{"compound": "post-reaction complex of the abstraction Ta(CH3)3Cl2 + NH2 → Ta(CH2)(CH3)2Cl2 + NH3 in the gas phase", "system": "doublet state", "method": "PW6B95-D3(BJ)//ωB97X-D3(BJ)", "remark": "not checked against measurements", "enthalpy at 298 K relative to the separated reactants [kJ/mol]": -81.8}
{"compound": "hydroxylated monoclinic HfO2(-111) slab carrying 2.3 bridging and 2.3 terminal OH groups per square nanometer", "system": "band of the skeletal bend at C bonded to Mo and O (mixed with the skeletal bend at Mo bonded to five C and O; skeletal bend at O bonded to C and Hf; the highest in wavenumber of 4 such; 2 modes per cell) at the reacting site after the step Mo(CO)6 → Mo(CO)5* + CO, simulation cell of 1.3 nm²", "method": "DFT-PBEsol", "remark": "not checked against measurements; the product may have lower forms", "infrared intensity (per cell, field normal to the surface) [km/mol]": 1.3}
{"compound": "CHOH/Mo(110) with 2.3 EtCp nm⁻² preadsorbed", "system": "A = 1.75 nm²", "method": "rev-vdW-DF2", "net Bader charge on the adsorbate [e]": -0.84, "work function change on adsorption [eV]": 0.07, "highest harmonic wavenumber of the adsorbate [cm-1]": 3551}
{"compound": "an As vacancy near the interface of Al2O3 on As-terminated In0.5Ga0.5As(001)", "system": "1.1 Å into the In0.5Ga0.5As from interface 1, the upper As-terminated (001) face of In0.5Ga0.5As against Al2O3", "method": "DFT-r2SCAN", "remark": "one site in one model; shallow levels aren't counted", "stable charge across the gap of In0.5Ga0.5As [e]": 1}
{"compound": "molybdenum monocarbide", "space_group": "P-6m2", "system": "Au at the Mo position", "method": "optB86b-vdW on r²SCAN geometries", "remark": "not checked against measurements", "solution energy (against bulk Au and bulk Mo) [eV]": 4.85}
{"compound": "rutile stannic oxide", "system": "complex formed by N at the O position and F at the O position, charge 0, C2v symmetry, local vibrational mode: the 2nd highest of 3", "method": "DFT-r2SCAN", "remark": "may lie within the host's longitudinal optical band", "share of the mode's kinetic energy (on the defect's N)": 0.83, "share of the mode's kinetic energy (on a Sn 1.99 Å from the defect's N, the higher in share of 2 such)": 0.02, "share of the mode's kinetic energy (on a Sn 1.99 Å from the defect's N, the lower in share of 2 such)": 0.02, "angle of the motion from the c axis (for the defect's N) [degrees]": 1}
{"compound": "one B atom on free-standing monolayer h-BN with a four-atom hole (one B and its three neighbours)", "system": "at its landing site", "method": "rev-vdW-DF2 on r²SCAN+rVV10 geometries", "remark": "bonds of the sheet break open", "net spin moment [μB]": 1}
{"compound": "CH3C(CH3)NH adsorbed on Al-terminated Ni2Al3(10-11)", "method": "detailed balance with unit sticking on r²SCAN+rVV10//rev-vdW-DF2", "remark": "the same calculation in rev-vdW-DF2 missed its lab check on binding energies", "log10 of the desorption rate constant in s⁻¹ (200 °C)": -6.4, "log10 of the desorption rate constant in s⁻¹ (300 °C)": -2.1, "log10 of the desorption rate constant in s⁻¹ (400 °C)": 1.0}
{"compound": "amorphous Ga-Zn oxide (Ga:Zn = 2:1)", "system": "O atom (bonded to 1 Ga and 3 Zn; to 2 Ga and 3 Zn without the defect; 2.43 Å from the defect) at an O vacancy holding two H (charge 0; as two H on metals; the missing O was bonded to 2 Ga and 2 Zn; nearest metals Zn at 1.7 Å, Ga at 2.0 Å, Ga at 2.2 Å, Zn at 2.4 Å and Zn at 3.5 Å)", "method": "HSE06 on r²SCAN geometries", "remark": "such values missed their lab check; a learned potential made the glass", "quadrupole coupling C_Q of ¹⁷O [MHz]": -2.57}
{"compound": "SiH2CH3 on the Si/Ti-terminated C54 TiSi2(131) surface (a < b < c setting)", "method": "RPBE//rev-vdW-DF2", "remark": "the same calculation in rev-vdW-DF2 missed its lab check", "formation energy (against CH4(g), SiH4(g) and H2(g)) [eV]": -0.54}
{"compound": "bare rutile TiO2(110)", "system": "ordered monolayer of the alcohol C4H10O (R-OH → RO* + H*, R = butyl, H* on a surface anion), 5.23 molecules per nm², 2 per cell", "method": "r²SCAN+rVV10 on rev-vdW-DF2 geometries", "remark": "this kind of calculation missed its lab check; sensitive to the slab's thickness; such changes were mostly too negative; not every molecule is bonded to the surface; protons moved, so the layer isn't quite the equation's product", "change in work function on coating (the step in the vacuum level, with no band bending) [eV]": -1.81}
{"compound": "reaction Zr(CH3O)* + H* → Zr* + CH3OH* on Si-terminated ZrSi2(021) (axes c < a < b)", "method": "r²SCAN+rVV10//rev-vdW-DF2", "remark": "this method puts whole depositions too far uphill", "reaction energy (each species adsorbed separately) [eV]": 2.03}